transition-state theory on optB88-vdW//r2SCAN+rVV10 run on amorphous HfO2 with 6.7 OH per 100 Å² of surface, reaction [C7H17NO2Si]H* + Hf(NMe2)4 → [C7H17NO2Si]Hf(NMe2)3* + HNMe2 (Hf(NMe2)4 = tetrakis(dimethylamido)hafnium) at a full inhibitor layer of (3-aminopropyl)triethoxysilane (bound by APTES + H* → SiC7H18NO2* + C2H6O; 1.7 per nm²), less one molecule per cell,, 1.19 nm² cell, gas at 10 Pa (remark: not checked against measurements; one patch of a glass that a learned potential made; the reference layer relaxed to a lower form; with estimated vibrations) finished: lg(k/s⁻¹) for the reaction starting from the adsorbed state, 250 °C = -3.2